Computed values

- PtSnSi in R-3m: r2SCAN meta-GGA shear modulus 26.3 GPa, Young's modulus 71.7 GPa, Poisson ratio 0.36, density 9.55 g/cm³, hydrostatic bulk modulus 87.5 GPa, universal anisotropy index 1.2
- TaRhIrZn in I-4m2: r2SCAN meta-GGA shear modulus 103 GPa, Young's modulus 272 GPa, Poisson ratio 0.32, density 15.3 g/cm³, hydrostatic bulk modulus 255 GPa, universal anisotropy index 0.80